r2SCAN gives Cu₂HfTeSeS [C2/m] a ⟨V_Bader⟩(Cu) of 14.1 Å^3, a ⟨V_Bader⟩(Hf) of 13.7 Å^3, a ⟨V_Bader⟩(Te) of 32.7 Å^3, a ⟨V_Bader⟩(Se) of 33.4 Å^3 and a ⟨V_Bader⟩(S) of 28.0 Å^3.
r2SCAN gives La₃AgAl₃ [C2/m] an unscreened Drude plasma energy of 2.31 eV, a smallest principal value of unscreened ħω_p of 2.09 eV, an energy of the lowest-lying plasmon of 11.92 eV, a localised surface plasmon Q factor (−ε_1/ε_2) for 633 nm light of 0.15, an α_s (opaque sample) of 39 % and a visible transmittance T_vis at a film thickness of 10 nm of 21 %.
r2SCAN gives BaCu2As2 [P4/mmm] an unscreened Drude plasma energy of 4.53 eV, a smallest principal value of unscreened ħω_p of 4.11 eV, an energy of the lowest-lying plasmon of 12.71 eV, an α_s (opaque sample) of 52 %, a visible transmittance T_vis at a film thickness of 10 nm of 46 % and a hyperbolic window width of 0.00 eV.
r2SCAN predicts that Au4ZnIn [P21/m] has an Au 5d projected DOS at the Fermi level (states/eV per Au atom) of 0.085, a Zn 3d projected DOS at the Fermi level (states/eV per Zn atom) of 0.006, an In 5s projected DOS at the Fermi level (states/eV per In atom) of 0.15 and an In 5p projected DOS at the Fermi level (states/eV per In atom) of 0.45.
r2SCAN predicts that GdGaF₆ [R3̄] has an electron effective mass m_n* (density of states) of 45 m0, a CB effective density of states at room temperature of 7.6e+21 per cm³, an E(next same-spin CB) − E(lowest CB) of 0.06 eV, a ΔE from CBM to opposite-spin CBM of 0.78 eV, an effective mass of holes of 7.1 m0 and a DOS effective mass m*_DOS (holes) of 12 m0.
r2SCAN predicts that Ba₂Pd₃Ga₄Ge [P4̄m2] has a resistivity–mean free path product along the worst axis of 62.8 ×10⁻¹⁶ Ω m².
r2SCAN predicts that Pd₇CuSb₂ [I4/mmm] has an ε_1 at 633 nm of -5.6 and an ε″(633 nm) of 17.
r2SCAN predicts that ZrTaNb [Imma] has an absorption cross section per particle volume (C_abs/V) for a small sphere immersed in water, 400 to 700 nm of 9.5 μm²/μm³ and an absorption cross section per particle volume (C_abs/V) for a small sphere immersed in water, 700 to 1350 nm of 4.5 μm²/μm³.
r2SCAN shifted to the HSE06 gap gives BaSrSi [F-43m] a n(0) of 3.19, an optical dielectric constant of 10.2, a refractive index at 589 nm of 4.07, a threshold energy for direct absorption of 1 per micrometer of 0.71 eV, a calculated energy difference ΔE (absorption onset minus band gap) of 0.12 eV and a threshold energy for direct absorption of 10 per micrometer of 1.67 eV.
r2SCAN+rVV10 gives CsErCdTe3 [Cmcm] a Te 5s-band center vs. VBM (occupied states) of -10.54 eV, a per-atom electron population of the occupied Te(5p) states of 4.9 and a Te 5p-band center vs. VBM (occupied states) of -1.87 eV.
r2SCAN predicts that RaBeH₄ [Ama2] has a formation energy of -0.4 eV per atom.
r2SCAN predicts that Sc₆Ni₂Rh [Immm] has a hyperbolic window width of 0.00 eV and an average interband ε₂ between 800 and 2500 nm of 34.
r2SCAN gives Cu₂ScInO₄ [P3̄m1] a per-atom electron population of the occupied Cu(3d) states of 9.6, a Cu 3d-band center vs. VBM (occupied states) of -1.22 eV, a per-atom electron population of the occupied Sc(3d) states of 1.2, a Sc 3d-band center vs. VBM (occupied states) of -4.30 eV, a per-atom electron population of the occupied In(5s) states of 0.5 and an In 5s-band center vs. VBM (occupied states) of -6.66 eV.
r2SCAN predicts that Cu₃Au₃Ga [P6₃/m] has a formation energy of -0.1 eV per atom.
r2SCAN gives SrRuCuGe₂ [I4̄m2] an ε″ (interband, 0.5 eV) of 51, an ε″ (interband, 0.75 eV) of 27, an ε″ (interband, 1 eV) of 22, an ε″ (interband, 1.25 eV) of 16, an ε″ (interband, 1.5 eV) of 13 and an ε″ (interband, 2 eV) of 14.
r2SCAN gives Ba₈RhPdAg₂ [P2/m] a V/N of 47 Å³ per atom.
r2SCAN+U predicts that RbCaTiF₆ [Imma] has an average electron effective mass of 12.00 m0.
r2SCAN predicts that Mg3Rh2Pt [Cmmm] has a mean Bader charge on magnesium atoms of 1.60 e, a mean Bader charge on rhodium atoms of -1.52 e and a mean Bader charge on platinum atoms of -1.77 e.
r2SCAN+U+rVV10 gives CsCuPuCl₆ [C2] a magnitude of m_s(Pu) with SOC of 3.68 μ_B and a spin contribution to the total magnetic moment with SOC of 3.85 μB per formula unit.
r2SCAN gives Nb₃VMn₂ [P4/mmm] a Nb 4d projected DOS at the Fermi level (states/eV per Nb atom) of 0.28, a V 3d projected DOS at the Fermi level (states/eV per V atom) of 1.00 and a Mn 3d projected DOS at the Fermi level (states/eV per Mn atom) of 0.44.
r2SCAN+rVV10 predicts that BaLaAuTe₃ [P2₁/m] has an abs(C_Q) for La of 12.2 MHz and a highest-frequency La NQR line of 2.53 MHz.
r2SCAN+U predicts that BaCrUO6 [C2] has a local magnetic moment on Cr of 1.65 μ_B and a local magnetic moment on U of 0.05 μ_B.
r2SCAN predicts that YIr₄Zn₈ [I4/mmm] has a CIE L* of 71, an a* coordinate in CIELAB color space of 10, a b* coordinate in CIELAB colour space of 2 and a C*_ab of 10.
r2SCAN gives SrLa₃Rh₈ [R3m] a reflectivity at 450 nm of 51 %, a reflectivity at 550 nm of 58 %, a reflectivity at 633 nm of 66 % and a reflectivity at 650 nm of 67 %.